{"compound": "α-cristobalite SiO2(101) surface with 4.9 single silanol groups per nm²", "system": "band of the Si-O stretch of OH bonded to Si (mixed with the motion of the slab's own bonds; the higher in wavenumber of 2 such; one mode per cell) at the reacting site after the step O-HfI3* + H2S → O-HfI2(SH)* + HI (earlier: HfI4 binds at O-H and loses I as HI), slab model with a cell area of 1.6 nm²", "method": "PBEsol", "remark": "not checked against measurements; the product may have lower forms; rough, from few k-points", "per-cell infrared absorption intensity summed over x and y in the surface plane [km/mol]": 120}
{"compound": "H/Si(110) (H-capped everywhere but the reacting site)", "system": "band of the Si-H stretch of SiH bonded to Ge and two Si (one mode per cell) at the reacting site after the step GeH3* → GeH* + H2(g) (at two bonded surface atoms (Ge-GeH3 and Ge-H)), slab model with a cell area of 1.3 nm²", "method": "r²SCAN+rVV10", "remark": "not checked against measurements; the product may have lower forms", "infrared intensity I_⊥ (per cell, field perpendicular to the surface plane) [km/mol]": 3.8}